First-principles data

We ran DD-PBE0 on HSE06 geometries on interstitial Ag in alpha-quartz SiO2 (P3221) (charge +2, spin 1/2, about C2 symmetry, nucleus: Ag with 6 O at 2.06 to 2.50 Å, part of the defect and with the most spin) (remark: transition-metal guests' couplings missed their lab check; the orbital term is left out, and may be large) and found that its isotropic ¹⁰⁷Ag hf constant is 5.28 MHz and its anisotropic ¹⁰⁷Ag hyperfine constant b (A∥ = a + 2b) is -44.9 MHz.